1. LiLuS2 (R-3m, No. 166), under biaxial strain of -4.5% in the (0001) plane: SCAN harmonic mean of the directional hole effective masses 0.522 m₀
2. C2H6S2 (P2_12_12_1, No. 19), shear strain of +4.5% between the [100] and [010] directions: r2SCAN+D3(BJ)-ATM harmonic mean of the directional hole effective masses 3.743 m₀
3. AlAs3Ga3P (P3m1, No. 156): r2SCAN harmonic mean of the directional hole effective masses 0.207 m₀
4. C4H7BrAtNS2 (Cc, No. 9): r2SCAN+SOC harmonic mean of the directional hole effective masses 6.811 m₀